Calculations on Cu on Al's site at the Al core of the 90° Shockley partial in AlAs [F-43m] (Burgers vector 1/6⟨112⟩, line along ⟨110⟩, glide plane (111), core structure: glide set, with the double-period reconstruction, one defect per 16.1 Å of line) with r2SCAN yield a shortest bond length of Cu at the dislocation core in the +2 charge state of 2.33 Å, a Löwdin charge on Cu at the dislocation core in charge state +2 of 0.72 e, a distance of the lowest-energy site from the dislocation core centre, charge state +2 of 0.9 Å and an excess Voronoi volume of its most stable site in the clean dislocation core, for charge state +2 of 1.8 %.
Calculations on Cu on Ga's site at the As core of the Frank partial of vacancy type in GaAs [F-43m] (Burgers vector 1/3⟨111⟩, line along ⟨110⟩, fault plane (111), lowest core structure found, one defect per 16.0 Å of line) with r2SCAN yield a d_min(Cu–X) in bulk, X = any neighboring atom, charge state -2 of 2.35 Å and a Löwdin partial charge of Cu in the bulk for the -2 charge state of 0.74 e.
Calculations on Cu on Pt's site at the 1/2⟨110⟩ 60° dislocation in Pt [No. 225] (Burgers vector 1/2⟨110⟩, line along ⟨110⟩, glide plane (111), one defect per 8.3 Å of line) with PBEsol yield a bulk value of the shortest Cu bond length of 2.73 Å and a q_Löwdin(Cu), bulk of 0.50 e.